Simulation summary

Task: estimate the HSE06 result for trigonal Pb3Cd3SSe5 in P3m1.
Answer: mass density 7.509 g cm⁻³, average distance from each atom to its closest neighbor 2.905 Å, lattice parameter a 4.163 Å, unit-cell edge length c 20.42 Å and Cd-site bond length averaged over the 6 nearest neighbours 2.858 Å

Q: What does r²SCAN give for tetragonal TiCu2Ga5 in I4/mmm (-0.5% (001) biaxial strain)?
A: The strain along the (001) plane normal is 0.563 %.

Q: What does r²SCAN give for ScRh in P4/mmm?
A: The second-order elastic constant C44 is 57.59 GPa, the Poisson's ratio from the Hill-averaged bulk and shear moduli is 0.320, the v_L (polycrystal) is 5.592 km s⁻¹, the polycrystalline transverse sound velocity is 2.878 km s⁻¹ and the elastic-constant Debye temperature T_D is 376.6 K.
Experiment gives ScRh (CsCl type, Pm-3m) a Debye temperature of 409 K (calorimetric, extrapolated to 0 K).

Task: estimate the HSE06 result for AuZn2Ag in P4/mmm.
Answer: near-Fermi-level density of states (DOS, window half-width ≈ 0.2 eV) 0.190 states/eV per atom and average band velocity magnitude at E_F 16.55 10⁵ m/s

Q: What does PBEsol give for tetragonal Pd5Cu3 in P4/mmm?
A: The E_f is -0.08 eV/atom.

Q: What does r²SCAN give for Ti2PtAl3 in P63/mmc (+3% biaxial strain in the (0001) plane, other dimensions held)?
A: The near-Fermi-level density of states (DOS, window half-width ≈ 0.4 eV) is 0.461 states/eV per atom, the spin polarisation in the vicinity of the Fermi level is -10.28 % and the largest single-site spin moment (m_max) is 1.109 μ_B.

Task: estimate the PBEsol+D3(BJ) result for orthorhombic K2S3 (potassium trisulfide) in Cmc21 (uniaxial [100] strain of +2.4%).
Answer: calculated VBM–CBM gap 1.19 eV

Q: What does r²SCAN give for tetragonal W5Ta in P4/mmm?
A: The cell volume per atom is 16.3 Å^3/atom.

Task: estimate the r²SCAN result for YTaN2O in Ima2 (remark: without LO-TO splitting).
Answer: top zone-centre optical mode 929 1/cm

Task: estimate the optPBE-vdW result for PbAg2IrF8 in P2/m.
Answer: near-Fermi-level density of states (DOS, window half-width ≈ 0.4 eV) 0.490 states/eV per atom, spin polarisation in the vicinity of the Fermi level -28.15 % and largest single-site spin moment (m_max) 0.540 μ_B

Q: What does SevenNet-0 (machine-learned potential) give for orthorhombic SrAu2GeS2Se2 in P21212 (P21212 chemical order, 54% hetero-pairs) (remark: doubtful: the cells may differ in a second way, such as a distortion that only some of them made, so their differences needn't come from the stated change)?
A: The ΔE vs. C2 order is -4.237 meV per atom.

Task: estimate the SevenNet-0 (machine-learned potential) result for tetragonal Rb2MgF2I2 in I4/mmm.
Answer: E_f -2.16 eV/atom

Task: estimate the LAK result for orthorhombic Pb2CdSnTe4 in Cccm (remark: doubtful: it includes the strain energy of another functional's geometry).
Answer: ΔE vs. I4/mmm order -10.62 meV per atom

Task: estimate the PET-OMAD-S (machine-learned potential) result for orthorhombic Y3Sb2Se in Immm.
Answer: E_f -1.44 eV/atom

Q: What does r2SCAN+rVV10 give for trigonal Co2Ga2Se5 in P-3m1?
A: The cell volume per atom is 20.5 Å^3/atom.

Task: estimate the SevenNet-l3i5 (machine-learned potential) result for cubic Fe4CoRh in F-43m.
Answer: bulk modulus B_0 319 GPa

Task: estimate the HSE06 result for monoclinic Ba4RuAu in C2/m.
Answer: cell volume per atom 45.5 Å^3/atom

Task: estimate the M06-SX result for tetragonal CaAu4In2 in I4/mmm.
Answer: calculated VBM–CBM gap 0.00 eV

Task: estimate the AM05 result for cubic HfNb3Co8Ru4 in Pm-3m.
Answer: net magnetic moment μ 0.70 μB/atom

Q: What does PBEsol give for Lu2AuCu in Pmc21?
A: The near-Fermi-level density of states (DOS, window half-width ≈ 0.2 eV) is 0.742 states/eV per atom.

Task: estimate the HSE06 result for trigonal RuRh2Al3 in P-3m1.
Answer: near-Fermi-level density of states (DOS, window half-width ≈ 0.2 eV) 0.163 states/eV per atom

Task: estimate the r²SCAN result for Ti6Nb3FeRu2 in Cmmm (remark: doubtful: it includes the strain energy of another functional's geometry).
Answer: E_f -0.28 eV/atom

Q: What does vdW-DF2 give for orthorhombic KNp2Te6 in Immm (remark: doubtful: the k-mesh, or the interpolation on it, may be too coarse)?
A: The net magnetic moment μ is 0.70 μB/atom.

Q: What does HSE06+D3 give for monoclinic C3ClN in P21/m (P = 3 GPa)?
A: The lattice parameter a is 4.736 Å, the unit-cell parameter b is 5.633 Å, the unit-cell edge length c is 5.786 Å, the mass density is 1.865 g cm⁻³ and the average distance from each atom to its closest neighbor is 1.264 Å.